{"formula": "the aqueous cleavage of the Al-O bond of [Al(OH)(H2O)4-OH2]²⁺ by water", "case": "3 further explicit waters, in pure water, water exchange", "xc": "ωB97M-V/SMD//B3LYP-D4", "remark": "this method missed its lab check; continuum solvation is poor at so high a charge", "free energy of the pre-reaction complex with respect to the isolated reactants at 25 °C [kJ/mol]": -18.7, "Gibbs energy of the activated complex for aluminum–oxygen bond rupture minus that of the isolated reactants at 25 °C [kJ/mol]": 12.9, "Gibbs free energy of the product complex relative to the separated reactants at 25 °C [kJ/mol]": -20.6}
{"formula": "H3PO4 attack on a WO2(OH)-OWO2OH cluster representing WO3 with W–O bond rupture in aqueous medium", "case": "3 added explicit waters, c(etchant) = 1 mol/L, via initial addition of the new group to the metal", "xc": "PBE0-D3(BJ)/SMD//B3LYP-D4", "remark": "this method missed its lab check; includes the metal's uptake of water; the metal may hold too few waters; forms with a further bridge, which can be much lower, were left out", "free energy of the pre-reaction complex with respect to the isolated reactants at 25 °C [kJ/mol]": -27.6, "ΔG‡(TS1) vs. separated reactants (W–O formation, 25 °C) [kJ/mol]": -20.2, "G_rel of the 1st intermediate (intact bond, new metal-bound group other than H2O, T = 25 °C, referenced to separated reactants) [kJ/mol]": -27.0, "Gibbs free energy of TS2 (W–O bond formation) relative to the separated reactants at 25 °C [kJ/mol]": -10.4, "relative Gibbs energy ΔG of INT2 (bond uncleaved, incoming non-water group bound to the metal, 25 °C, separated reactants as zero) [kJ/mol]": -21.2, "Gibbs free energy of the product complex relative to the separated reactants at 25 °C [kJ/mol]": -4.5}
{"formula": "H3PO4-assisted hydrolysis of the Si–O bond in Si(OH)3-OTi(OH)3 (titanium silicate cluster model) in aqueous solution", "case": "3 additional explicit water molecules, 1 M etchant, associative mechanism", "xc": "ωB97M-V/SMD//B3LYP-D4", "remark": "this method missed its lab check; includes the metal's uptake of water; the metal may hold too few waters; forms with a further bridge, which can be much lower, were left out", "free energy of the pre-reaction complex with respect to the isolated reactants at 25 °C [kJ/mol]": 10.6, "ΔG of the first intermediate (adduct) vs. separated reactants at 25 °C [kJ/mol]": 56.1, "free energy of the hydrogen-transfer transition state TS2 with respect to the isolated reactants at 25 °C [kJ/mol]": 86.5, "Gibbs free energy of the second intermediate (adduct) relative to the separated reactants at 25 °C [kJ/mol]": 81.0, "G_rel of the 3rd TS (Si–O bond scission with H transfer, T = 25 °C, zero at isolated reactants) [kJ/mol]": 84.5, "Gibbs free energy of the product complex relative to the separated reactants at 25 °C [kJ/mol]": 34.2}
{"formula": "the aqueous cleavage of the Si-F bond of SiH3-F by water", "case": "3 further explicit waters, in pure water, associative path", "xc": "DLPNO-CCSD(T)/CBS//B3LYP-D4 plus ωB97M-V/SMD solvation", "remark": "this method missed its lab check", "free energy of the pre-reaction complex with respect to the isolated reactants at 25 °C [kJ/mol]": 22.2, "ΔG of the first intermediate (adduct) vs. separated reactants at 25 °C [kJ/mol]": 21.8, "Gibbs free energy of the second intermediate (adduct) relative to the separated reactants at 25 °C [kJ/mol]": 78.5, "Gibbs free energy of the product complex relative to the separated reactants at 25 °C [kJ/mol]": 31.7}
{"formula": "the aqueous cleavage of the Si-O bond of SiH(OH)2-OSiH3 (a cluster model of hydrogen silsesquioxane) by water (helped by H3PO4)", "case": "3 further explicit waters, etchant at 1 mol/L, associative path", "xc": "ωB97M-V/SMD//B3LYP-D4", "remark": "this method missed its lab check", "free energy of the pre-reaction complex with respect to the isolated reactants at 25 °C [kJ/mol]": 11.8, "ΔG of the first intermediate (adduct) vs. separated reactants at 25 °C [kJ/mol]": 58.7, "Gibbs free energy of the second intermediate (adduct) relative to the separated reactants at 25 °C [kJ/mol]": 83.3, "Gibbs free energy of the product complex relative to the separated reactants at 25 °C [kJ/mol]": 36.1}
{"formula": "aqueous cleavage of the Si-O bond of Si(OH)2-O in the ring Si(OH)2O(SiH2O)4 (a cluster model of SiO2) by H3PO4", "case": "3 additional explicit water molecules, 1 M etchant, associative mechanism", "xc": "PBE0-D3(BJ)/SMD//B3LYP-D4", "remark": "this method missed its lab check", "free energy of the pre-reaction complex with respect to the isolated reactants at 25 °C [kJ/mol]": 4.6, "ΔG of the first intermediate (adduct) vs. separated reactants at 25 °C [kJ/mol]": 47.8, "free energy of the hydrogen-transfer transition state TS2 with respect to the isolated reactants at 25 °C [kJ/mol]": 64.0, "Gibbs free energy of the second intermediate (adduct) relative to the separated reactants at 25 °C [kJ/mol]": 60.8, "Gibbs free energy of TS3 (Si-O bond cleavage) relative to the separated reactants at 25 °C [kJ/mol]": 65.0, "Gibbs free energy of the product complex relative to the separated reactants at 25 °C [kJ/mol]": 13.5}
{"formula": "the aqueous cleavage of the Si-O bond of Si(CH3)3-OSiH3 (a cluster model of a low-k organosilicate) by acetic acid", "case": "3 further explicit waters, etchant at 1 mol/L, associative path", "xc": "r2SCAN-D4/SMD//B3LYP-D4", "remark": "this method missed its lab check", "free energy of the pre-reaction complex with respect to the isolated reactants at 25 °C [kJ/mol]": 25.1, "ΔG‡(TS1) vs. separated reactants (Si–O formation, 25 °C) [kJ/mol]": 113.3, "relative Gibbs energy of the intermediate adduct (25 °C, separated reactants taken as zero) [kJ/mol]": 109.4, "Gibbs free energy of the product complex relative to the separated reactants at 25 °C [kJ/mol]": 48.5}
{"formula": "aqueous cleavage of the Ge-Ge bond of GeH3-GeH3 (a cluster model of germanium) by HF2⁻", "case": "3 additional explicit water molecules, 1 M etchant, direct pathway without adduct formation", "xc": "PBE0-D3(BJ)/SMD//B3LYP-D4", "remark": "this method missed its lab check", "free energy of the pre-reaction complex with respect to the isolated reactants at 25 °C [kJ/mol]": 29.1, "G(intermediate) − G(separated reactants) at 25 °C (bond broken, new group on the center) [kJ/mol]": 146.0, "Gibbs free energy of the product complex relative to the separated reactants at 25 °C [kJ/mol]": 43.8}
{"formula": "hydrolytic cleavage of the Si-C bond in aqueous SiF3-CH3 (a cluster representing a low-k OSG dielectric)", "case": "no further explicit waters, etchant at 1 mol/L, direct path with no adduct", "xc": "r2SCAN-D4/SMD//B3LYP-D4", "remark": "this method missed its lab check", "free energy of the pre-reaction complex with respect to the isolated reactants at 25 °C [kJ/mol]": 11.6, "Gibbs energy of the transition state relative to the separated reactants (Si-O forms, Si-C breaks and H transfer, 25 °C) [kJ/mol]": 179.0, "Gibbs free energy of the product complex relative to the separated reactants at 25 °C [kJ/mol]": -66.0}
{"formula": "SiF3–OSi(OSiH3)3 + H2O (aqueous Si–O cleavage, SiO2 cluster model)", "case": "associative route in pure H₂O, 3 explicit waters in addition to the reactants", "xc": "LC-ωPBE-D3(BJ)/SMD//B3LYP-D4", "remark": "this method missed its lab check", "free energy of the pre-reaction complex with respect to the isolated reactants at 25 °C [kJ/mol]": 14.4, "ΔG‡(TS1) vs. separated reactants (Si–O formation, 25 °C) [kJ/mol]": 25.0, "ΔG of the first intermediate (adduct) vs. separated reactants at 25 °C [kJ/mol]": 1.4, "free energy of the hydrogen-transfer transition state TS2 with respect to the isolated reactants at 25 °C [kJ/mol]": 5.0, "Gibbs free energy of the second intermediate (adduct) relative to the separated reactants at 25 °C [kJ/mol]": -7.0, "Gibbs free energy of TS3 (H transfer) relative to the separated reactants at 25 °C [kJ/mol]": 13.4}
{"formula": "F⁻-induced Si–N bond scission in the SiCN model cluster Si(NH2)3-NHSi(CH3)3 in water", "case": "3 additional explicit water molecules, 1 M etchant, associative mechanism", "xc": "ωB97M-V/C-PCM//B3LYP-D4", "remark": "this method missed its lab check", "free energy of the pre-reaction complex with respect to the isolated reactants at 25 °C [kJ/mol]": 36.1, "ΔG‡(TS1) vs. separated reactants (Si–F formation, 25 °C) [kJ/mol]": 75.7, "ΔG of the first intermediate (adduct) vs. separated reactants at 25 °C [kJ/mol]": 57.6, "free energy of the hydrogen-transfer transition state TS2 with respect to the isolated reactants at 25 °C [kJ/mol]": 89.1, "Gibbs free energy of the second intermediate (adduct) relative to the separated reactants at 25 °C [kJ/mol]": 78.2, "Gibbs free energy of TS3 (Si-N bond cleavage) relative to the separated reactants at 25 °C [kJ/mol]": 96.6}
{"formula": "Si–N scission of a water-solvated silicon nitride cluster (Si(NHSiH3)2(OH)-NHSiH3) by HF in combination with the H3O⁺ cation", "case": "3 extra explicit H2O, [preassociated etchant] = 1 M, associative mechanism", "xc": "ωB97M-V/SMD//B3LYP-D4", "remark": "this method missed its lab check", "free energy of the pre-reaction complex with respect to the isolated reactants at 25 °C [kJ/mol]": 8.6, "first transition-state Gibbs energy referenced to infinitely separated reactants (silicon–fluorine bond formation and 2 hydrogen transfers, 25 °C) [kJ/mol]": 28.3, "ΔG of the first intermediate (adduct) vs. separated reactants at 25 °C [kJ/mol]": -18.5, "free energy of the hydrogen-transfer transition state TS2 with respect to the isolated reactants at 25 °C [kJ/mol]": -17.0, "Gibbs free energy of the second intermediate (adduct) relative to the separated reactants at 25 °C [kJ/mol]": -35.6, "Gibbs free energy of TS3 (Si-N bond cleavage) relative to the separated reactants at 25 °C [kJ/mol]": -13.2}